Computed values

- Sr$_{4}$H$_{4}$Br$_{3}$Cl (#107): PET-OMAD-S (machine-learned potential) Voigt–Reuss–Hill shear modulus 21.49 GPa, isotropic Young's modulus in the Voigt–Reuss–Hill (VRH) scheme 54.04 GPa, highest Γ-point phonon frequency of the simulation cell 948.7 cm^-1, excess enthalpy over a mechanical mixture of P4/nmm SrHCl and P4/nmm SrHBr 4.967 meV atom⁻¹, Poisson's ratio (Hill) 0.258, polycrystalline longitudinal elastic wave velocity v$_{l}$ 3.920 km/s